DFT results

gaseous CF2=CFCH=CH2, name: 1,1,2-trifluoro-1,3-butadiene | r2SCAN-D4//ωB97X-D3(BJ) (remark: this method's mean absolute error is over its lab check's limit) | vertical ionization energy: 8.89 eV | EA_adiab: 0.23 eV
gaseous MnI2, name: manganese diiodide | PBE0-D3(BJ)//ωB97X-D3(BJ) (remark: not checked against measurements; includes a large, rough spin-orbit shift) | vertical ionization energy: 9.05 eV
gaseous SeF, name: selenium monofluoride | PBE0-D3(BJ)//ωB97X-D3(BJ) (remark: not checked against measurements) | vertical ionization energy: 9.87 eV | adiabatic ionization energy (AIE): 9.77 eV | vertical electron affinity EA_v: 2.04 eV | vertical detachment energy (VDE) of the anion: 2.29 eV
gaseous Al(NMe2)3, name: tris(dimethylamido)aluminium | B2GP-PLYP-D3(BJ)//ωB97X-D3(BJ) | vertical ionization energy: 7.91 eV
gaseous SiF2(OH)2, name: difluorodihydroxysilane | r2SCAN-D4//ωB97X-D3(BJ) (remark: not checked against measurements) | vertical ionization energy: 12.30 eV | adiabatic ionization energy (AIE): 11.54 eV
gaseous NEtMe2, name: ethyldimethylamine | CCSD(T)//ωB97X-D3(BJ) | vertical ionization energy: 8.43 eV | adiabatic ionization energy (AIE): 7.69 eV
gaseous GeMe(NH2), name: amido(methyl)germanium | r2SCAN-D4//ωB97X-D3(BJ) (remark: not checked against measurements) | vertical ionization energy: 8.41 eV | adiabatic ionization energy (AIE): 8.04 eV
gaseous Nb(NH2)4, name: tetraamidoniobium | CCSD(T)//ωB97X-D3(BJ) (remark: not checked against measurements) | vertical ionization energy: 6.28 eV | adiabatic ionization energy (AIE): 5.64 eV
gaseous pyrrolidine | PBE0-D3(BJ)//ωB97X-D3(BJ) | vertical ionization energy: 8.77 eV | adiabatic ionization energy (AIE): 7.69 eV
gaseous Si(O)Me2, name: dimethyloxosilicon | B2GP-PLYP-D3(BJ)//ωB97X-D3(BJ) (remark: not checked against measurements) | vertical ionization energy: 9.93 eV | adiabatic ionization energy (AIE): 9.50 eV | EA_adiab: 0.30 eV | vertical detachment energy (VDE) of the anion: 1.20 eV
gaseous 1,3,5-C6H3F3, name: 1,3,5-trifluorobenzene | B2GP-PLYP-D3(BJ)//ωB97X-D3(BJ) | vertical ionization energy: 9.84 eV | adiabatic ionization energy (AIE): 9.53 eV
gaseous AlBr3(py), name: tribromo(pyridine)aluminium | B2GP-PLYP-D3(BJ)//ωB97X-D3(BJ) (remark: not checked against measurements) | vertical ionization energy: 9.59 eV | adiabatic ionization energy (AIE): 9.00 eV | vertical electron affinity EA_v: 0.84 eV | EA_adiab: 1.33 eV | vertical detachment energy (VDE) of the anion: 1.61 eV
gaseous Sn(vinyl)4, name: tetravinyltin | PBE0-D3(BJ)//ωB97X-D3(BJ) (remark: not checked against measurements) | vertical ionization energy: 8.96 eV | adiabatic ionization energy (AIE): 8.34 eV
gaseous TiOI2, name: diiodooxotitanium | PBE0-D3(BJ)//ωB97X-D3(BJ) (remark: not checked against measurements) | vertical ionization energy: 9.58 eV | AIE (cation rearranges): 9.23 eV | EA_adiab: 2.84 eV
gaseous Al(OEt), name: ethoxoaluminium | CCSD(T)//ωB97X-D3(BJ) (remark: not checked against measurements) | vertical ionization energy: 8.78 eV | adiabatic ionization energy (AIE): 8.65 eV
gaseous GaCl, name: gallium monochloride | B2GP-PLYP-D3(BJ)//ωB97X-D3(BJ) | vertical ionization energy: 9.93 eV
gaseous Al(tBu)Cl2, name: (tert-butyl)dichloroaluminium | ωB97M-V//ωB97X-D3(BJ) | vertical ionization energy: 9.62 eV | adiabatic ionization energy (AIE): 8.67 eV
gaseous AsMe2Ph, name: dimethyl(phenyl)arsine | B2GP-PLYP-D3(BJ)//ωB97X-D3(BJ) (remark: not checked against measurements) | vertical ionization energy: 8.53 eV | adiabatic ionization energy (AIE): 7.68 eV
gaseous TaF2, name: tantalum difluoride | CCSD(T)//ωB97X-D3(BJ) (remark: not checked against measurements; a ground state's spin is unsure) | vertical ionization energy: 8.46 eV | adiabatic ionization energy (AIE): 8.11 eV | vertical electron affinity EA_v: 1.45 eV | EA_adiab: 1.46 eV | vertical detachment energy (VDE) of the anion: 1.51 eV
gaseous W(NtBu), name: (tert-butylimido)tungsten | ωB97M-V//ωB97X-D3(BJ) (remark: not checked against measurements) | vertical ionization energy: 6.76 eV | adiabatic ionization energy (AIE): 6.73 eV | vertical electron affinity EA_v: 0.42 eV | EA_adiab: 0.58 eV | vertical detachment energy (VDE) of the anion: 0.86 eV
gaseous YMe2(OH), name: hydroxodimethylyttrium | r2SCAN-D4//ωB97X-D3(BJ) (remark: not checked against measurements) | vertical ionization energy: 7.82 eV | adiabatic ionization energy (AIE): 7.44 eV | vertical electron affinity EA_v: 0.53 eV | EA_adiab: 0.74 eV | vertical detachment energy (VDE) of the anion: 0.77 eV
gaseous C2F3Br, name: bromotrifluoroethylene | B2GP-PLYP-D3(BJ)//ωB97X-D3(BJ) | vertical ionization energy: 9.85 eV | adiabatic ionization energy (AIE): 9.46 eV
gaseous BCl2(SMe), name: dichloro(methanethiolato)borane | CCSD(T)//ωB97X-D3(BJ) (remark: not checked against measurements) | vertical ionization energy: 9.99 eV | adiabatic ionization energy (AIE): 9.64 eV | EA_adiab: 0.15 eV | vertical detachment energy (VDE) of the anion: 1.60 eV
gaseous GaEt, name: ethylgallium | CCSD(T)//ωB97X-D3(BJ) | vertical ionization energy: 7.69 eV